Within RPA@r2SCAN, Ta₂C₃ (Cmcm, no. 63) is found to have a formation energy per atom of 0.33 eV/atom.

Within DFT (r2SCAN), Ti₆In₂N (P3̄m1, no. 164) is found to have a unit-cell edge length a of 5.932 Å, a c of 4.792 Å, a ρ of 6.035 g/cm³ and an average distance from each atom to its closest neighbor of 2.274 Å.

Al₆Te₂Se₃S (P3m1, no. 156) (+2% isotropic strain within the (0001) plane) was studied in HSEsol, where its average electron effective mass equals 0.43 m_0.

La₂BiTe (Pmmm, no. 47) was studied in hybrid DFT (HSE06), where its electronic DOS in a window of about ±0.4 eV centered on the Fermi energy equals 0.411 states/eV per atom.